DFT results

Crystal; Symmetry; System; Theory; Remark; Result
rock salt CNb; -; Ce(Nb) center, 1 out of 16; DFT (r2SCAN); -; "lattice constant a 4.524 Å; mean distance from the doped site to its 6 nearest neighbours 2.351 Å; change in volume per atom 2.927 %"
SSbSc2(11-20); R3m; 9.3 Å thick film; DFT (LDA); -; work function 4.16 eV
Pd8Te; -; thin film exposing the (110) face, ca. 12 Å thick, outermost palladium exchanged for copper; HISS; doubtful: this k-mesh is coarse for a metal; work function 4.11 eV
BiCuSr; R3m; -; DFT (r2SCAN); -; density of states within about 0.2 eV of the Fermi level 0.133 states/eV per atom
AgCu9(110); P4/mmm; 3.7 Å thick film; PET-OMAD-S (machine-learned potential); -; surface energy 1.74 J/m²
Al16As9Ga9P18Pb2; Imm2; middle dopant–dopant configuration; hybrid DFT (HSE06); -; "computed widest gap near the Fermi level 0.984 eV; largest spin moment on one atom 0.139 μB"
Ge4Sn3; P-1; Sn(i) (q = 0) center, 28-atom supercell; DFT-PBEsol; -; density of states within about 0.4 eV of the Fermi level 0.159 states/eV per atom
BaBiO6Rh; P312; Bi(i) (q = 0) center, 27-atom supercell, referenced to the pure elements; DFT (LDA); doubtful: it includes the strain energy of another functional's geometry; defect formation energy -2.91 eV
Ta7Mo; R-3m; (11-20) surface, 11.5 Å film; SOGGA; -; work function 4.76 eV
HgInPSe(11-20); R3m; 8.4 Å thick film; DFT-PBEsol; -; electron affinity 4.39 eV
TaMoC2; P4/mmm; -; DFT (LDA); -; density of states within about 0.4 eV of the Fermi level 0.465 states/eV per atom
Au2NiZn; P4/mmm; Au(Ni) (q = 0) center, 32-atom supercell, referenced to the pure elements; DFT-PBEsol; -; defect formation energy 0.04 eV
ordered ZrIn0.5Al0.5; P4/mmm; -; DFT-PBEsol; -; lowest optical phonon at the zone centre (negative if imaginary) 101.7 cm⁻¹
La2P3Rh4Sc; P-4m2; V(La) (q = 0) center, 30-atom supercell, referenced to the pure elements; PET-OMat-S (machine-learned potential); -; defect formation energy 3.53 eV
Hf2CoAl8; Cmmm; Pb substituting for Al (site 1 of 3), 1 in 24; DFT (r2SCAN); -; "lattice constant a 5.794 Å; lattice constant b 5.806 Å; lattice constant c 10.77 Å; mean distance from the doped site to its 12 nearest neighbours 2.971 Å; change in volume per atom 2.183 %"
pyrite-type RuSe2(001); -; 9.0 Å thick film; PET-MAD-S 1.6 (machine-learned potential); -; surface energy 1.07 J/m²